Cd2TeSe in P-4m2
functional: bond-order (force field)
E_mix (ref. CdTe and CdSe, both F4̄3m): 8.488 meV per atom